DFT results

formula	space group	method	result
Na₂ScO₆Br	R-3, rhombohedral	HSE	D_calc 4.117 g cm⁻³; nearest-neighbor distance averaged over all atoms 1.907 Å; unit-cell edge length a 5.349 Å; c lattice constant 13.03 Å; average distance from the Br site to its 6 nearest neighbors 1.755 Å
BaAg2SnO4	I222	r²SCAN	D_calc 6.691 g cm⁻³; nearest-neighbor distance averaged over all atoms 2.152 Å; unit-cell edge length a 6.003 Å; b lattice parameter 6.135 Å; c lattice constant 7.221 Å; average distance from the O site to its 2 nearest neighbors 2.094 Å
SbSO₃F	P2₁/m, monoclinic	GGA-PBEsol	D_calc 3.590 g cm⁻³; nearest-neighbor distance averaged over all atoms 1.688 Å; b lattice parameter 6.810 Å; c lattice constant 6.422 Å; average distance from the Sb site to its 7 nearest neighbors 2.396 Å
SnPt₃O₈	C2/m, monoclinic	r²SCAN	D_calc 10.31 g cm⁻³; nearest-neighbor distance averaged over all atoms 2.012 Å; unit-cell edge length a 9.145 Å; b lattice parameter 6.371 Å; c lattice constant 6.476 Å; lattice parameter β (conventional cell) 134.8 degrees
Ag₃PtCu₂Al₂	Fmmm, orthorhombic	r²SCAN	D_calc 9.862 g cm⁻³; nearest-neighbor distance averaged over all atoms 2.686 Å; unit-cell edge length a 7.328 Å; b lattice parameter 7.859 Å; c lattice constant 8.184 Å; mean nearest-neighbour (NN) distance of platinum for a coordination number of 12 2.756 Å
Ag₆BiSb	Pmm2, orthorhombic	r²SCAN	D_calc 10.14 g cm⁻³; nearest-neighbor distance averaged over all atoms 2.945 Å; unit-cell edge length a 4.847 Å; b lattice parameter 6.056 Å; c lattice constant 5.457 Å; mean nearest-neighbour (NN) distance of antimony for a coordination number of 12 3.057 Å
TaMo	Imma, orthorhombic	r²SCAN	D_calc 13.77 g cm⁻³; nearest-neighbor distance averaged over all atoms 2.746 Å; unit-cell edge length a 3.218 Å; b lattice parameter 4.488 Å; c lattice constant 9.248 Å; average distance from the Ta site to its 14 nearest neighbors 2.977 Å
Cu₂In₂SnSb	P-4m2, tetragonal	GGA-PBEsol	D_calc 7.727 g cm⁻³; nearest-neighbor distance averaged over all atoms 2.750 Å; unit-cell edge length a 4.505 Å; c lattice constant 6.322 Å; average distance from the Cu site to its 8 nearest neighbors 2.752 Å
PbGe₉	R3m, rhombohedral	r²SCAN	D_calc 5.817 g cm⁻³; nearest-neighbor distance averaged over all atoms 2.482 Å; unit-cell edge length a 4.100 Å; c lattice constant 50.65 Å; average distance from the Pb site to its 4 nearest neighbors 2.657 Å
NaCaP	P4/nmm, tetragonal	HSE	D_calc 1.830 g cm⁻³; nearest-neighbor distance averaged over all atoms 2.791 Å; unit-cell edge length a 4.978 Å; c lattice constant 6.888 Å; average distance from the Ca site to its 4 nearest neighbors 2.849 Å
Sc6Bi4SeS	C2/m	r²SCAN	D_calc 6.904 g cm⁻³; nearest-neighbor distance averaged over all atoms 2.804 Å; unit-cell edge length a 7.119 Å; b lattice parameter 12.36 Å; c lattice constant 7.110 Å; lattice parameter β (conventional cell) 110.6 degrees
In₄BSb₅	Imm2, orthorhombic	r²SCAN	D_calc 5.736 g cm⁻³; nearest-neighbor distance averaged over all atoms 2.621 Å; unit-cell edge length a 4.428 Å; b lattice parameter 22.32 Å; c lattice constant 6.321 Å; average distance from the B site to its 4 nearest neighbors 2.411 Å
BaSrPt₂Ga₂	P-3m1, trigonal	r²SCAN	D_calc 8.199 g cm⁻³; nearest-neighbor distance averaged over all atoms 2.811 Å; unit-cell edge length a 4.333 Å; c lattice constant 9.401 Å; average distance from the Pt site to its 3 nearest neighbors 2.501 Å
Sc₃ZrN₄	Cmmm, orthorhombic	r²SCAN	D_calc 5.080 g cm⁻³; nearest-neighbor distance averaged over all atoms 2.254 Å; unit-cell edge length a 6.389 Å; b lattice parameter 9.030 Å; c lattice constant 3.197 Å; average distance from the Zr site to its 6 nearest neighbors 2.252 Å
ZnSnSSe	Cm, monoclinic	GGA-PBEsol	D_calc 4.711 g cm⁻³; nearest-neighbor distance averaged over all atoms 2.431 Å; unit-cell edge length a 14.40 Å; b lattice parameter 3.838 Å; c lattice constant 8.912 Å; lattice parameter β (conventional cell) 122.3 degrees
BaZnGa	P-6m2, hexagonal	r²SCAN	D_calc 5.269 g cm⁻³; nearest-neighbor distance averaged over all atoms 2.892 Å; unit-cell edge length a 4.384 Å; c lattice constant 5.157 Å; average distance from the Zn site to its 3 nearest neighbors 2.531 Å